Within r2SCAN+rVV10, the reaction Al (second layer) + Si (top layer) → Al (top layer) + Si (second layer) (direct exchange between the top two layers; the two bonded atoms swap places directly, with no adatom or vacancy to help) on clean Si(001)-2×1 at an in-plane strain of +3.0% (slab model with a 2.51 nm² lateral cell) (remark: not checked against measurements; a bare dimer is flat rather than buckled in some state; its electronic state is in doubt; on this stretched face a flat dimer may be lower) is found to have an Ea from an intermediate of 1.86 eV and an activation energy for the back reaction of 2.35 eV. wurtzite AlN doped with 33.3% In on the cation sites ((0001) thin film, in-plane biaxial strain +3%, one Al32In16N48 quasirandom supercell, homogeneous ferroelectric switching along the path through the planar h-BN-like configuration) was studied in PBEsol (remark: the same calculation in r2SCAN+rVV10 missed its lab check; real films switch at far lower fields), where its intrinsic coercive field from max. dE/dP along the path, forward switching equals 26.0 MV/cm and its Ec (intrinsic, max. path slope, backward) equals 26.6 MV/cm. Within r2SCAN+rVV10, the removal of one surface atom as SiBr4(g) on H-terminated Si(110) surface, one H atop each top Si atom, after Br substitution of 9.6 H nm⁻² (periodic surface cell, 1.25 nm² in area) (remark: not checked against measurements; a rebuilt layer, which a real surface needn't reach; an upper bound) is found to have an E_removal (easiest site found, any ligands from the surface) of 4.28 eV. Zr2CuGe4 (Cmcm) (geometry optimized at the r²SCAN level, axis convention c < a < b) was studied in r2SCAN + Boltzmann transport with a constant mean free path (remark: this method missed its lab check; so anisotropic that a polycrystal's value can lie far from the mean), where its ordinary RH (B ∥ a, B → 0, 295 K) equals 12.1 ×10⁻¹⁰ m³/C, its ordinary RH (B ∥ b, B → 0, 295 K) equals 2.66 ×10⁻¹⁰ m³/C, its RH (ordinary, B → 0, B ∥ c, T = 295 K, negative if electron-like) equals 12.6 ×10⁻¹⁰ m³/C and its ordinary Hall effect (OHE) coefficient averaged over orientations at 295 K (weak field, negative for electrons) equals 9.11 ×10⁻¹⁰ m³/C. Within r2SCAN+rVV10, Pca2₁ ZrO2 with Gd on 3.12% and Ta on 3.12% of the cation sites (cell relaxed to zero stress, single Zr30GdTaO64 SQS, all units switched together via the tetragonal structure) (remark: this method missed its lab check; real films switch at far lower fields) is found to have an intrinsic coercive field from max. dE/dP along the path, forward switching of 10.1 MV/cm and an Ec (intrinsic, max. path slope, backward) of 10.3 MV/cm. Within LAK on r2SCAN geometries, an O atom (bonded to 3 In at 2.03 to 2.16 Å) in amorphous In2O3 (defect-free, quenched sample 4) (remark: such values missed their lab check; a learned potential made the glass) is found to have a ¹⁷O quadrupole coupling constant (C_Q) of 4.51 MHz. Within r2SCAN on r2SCAN+rVV10 geometries, an F atom (bonded to Ga of the surface; F-surface Ga 1.76 Å) of reacted XeF2 (split into Xe (on Zn) and 2 × F (on Ga)) on InGaZnO4 (amorphous, bare surface) (adsorbate coverage of 0.86 per nm²) (remark: one small patch, and a learned potential made the glass; other products may be lower) is found to have a ground-state partial charge on F from Bader analysis of -0.73 e, a final-state Bader charge of F, including the core-hole charge of 0.02 e and a change in adsorbate Bader electron population from the ground state to the core-hole state (overestimates electron transfer) of 0.22. Within HSE06+rVV10 on r2SCAN+rVV10 geometries, one Cr atom on a free-standing graphene membrane with a N-substituted one-ring nanopore (6 C atoms missing, 6 rim atoms replaced by N) (remark: the same calculation in r2SCAN+rVV10 missed its lab check) is found to have a binding energy at the global-minimum site with respect to the free atom, positive if bound of 4.28 eV and a ΔE_min (ref. adatom on pristine sheet) of -4.03 eV. Within transition-state theory on optB88-vdW//r2SCAN+rVV10 (no better than guessing on published processes), the initial uptake of (1-ethyl-1,4-cyclohexadiene)(ethylbenzene)ruthenium after the inhibitor acetylacetone (enol) (100 Pa; a layer with a one-molecule gap in each cell wherever it stays) on bare ruthenium(0001) versus amorphous SiO2, OH coverage 4.1 nm⁻² (precursor supplied at 10 Pa) (remark: r2SCAN+rVV10 missed its lab check on sticking probabilities; first steps on ideal surfaces, not a film's selectivity; one patch of a glass that a learned potential made; the limits are for a further step that takes 1 s or no time; the reference surface relaxed to a lower form; the slab has a lower form; this approach missed its lab check on selectivity; uptake on Ru(0001) is rough; uptake on SiO2 is rough) is found to have a lower bound on the base-10 logarithm of the uptake rate on Ru(0001) relative to SiO2 at 250 °C of -13.4, a lower bound on the base-10 logarithm of the uptake rate on Ru(0001) relative to SiO2 at 350 °C of -11.8, an upper bound for the uptake rate on Ru(0001) relative to that on SiO2, as log10, at 250 °C of -8.8 and an upper bound for the uptake rate on Ru(0001) relative to that on SiO2, as log10, at 350 °C of -6.0. Within r2SCAN with HSE06 band edges, Hf-site Pd (Pd_Hf) in ferroelectric orthorhombic hafnium oxide (best-case growth conditions for incorporation, μ_Pd = -0.08 eV and μ_Hf = -9.15 eV with the elemental standard states as zero) (remark: not checked against measurements) is found to have a defect formation energy of the +2 charge state for EF at the valence band edge of 1.12 eV, a defect formation energy of the +1 charge state for EF at the valence band edge of 1.30 eV, a defect formation energy of the 0 charge state for EF at the valence band edge of 2.11 eV, a defect formation energy of the -1 charge state for EF at the valence band edge of 4.22 eV, a defect formation energy of the -2 charge state for EF at the valence band edge of 7.12 eV and a defect formation energy of the -3 charge state for EF at the valence band edge of 11.03 eV. Within transition-state theory on ωB97M(2)//PBE0-D3(BJ), the gas-phase reaction Zr(NHtBu)(NMe2)3 → Zr(NH2)(NMe2)3 + Me2C=CH2 (remark: not checked against measurements) is found to have a log10 of the high-pressure-limit rate constant in s⁻¹ at 200 °C of -18.4, a log10 of the high-pressure-limit rate constant in s⁻¹ at 300 °C of -12.9 and a log10 of the high-pressure-limit rate constant in s⁻¹ at 400 °C of -9.0. Al migration by the vacancy mechanism in zinc-blende GaP (F-43m) (path: the lowest for long-range travel, on Ga's site, paired with a vacancy of Ga, charge -3) was studied in r2SCAN (remark: a rival form or path lies close; not checked against measurements), where its lowest principal value of the elastic dipole difference, saddle point minus orientation-averaged ground state (positive = expansive) equals -4.2 eV, its intermediate principal value of the saddle-point elastic dipole tensor relative to the orientation-averaged ground state (positive = expansive) equals -1.0 eV and its max. principal value of the migration dipole tensor, transition state minus orientational average of the ground state (> 0 for expansion) equals 5.5 eV.